Computed values

With WC, we obtain for the (11-20) surface of In2GaAs2Sb (P3m1) (4.3 Å film) an ionization potential of 5.04 eV.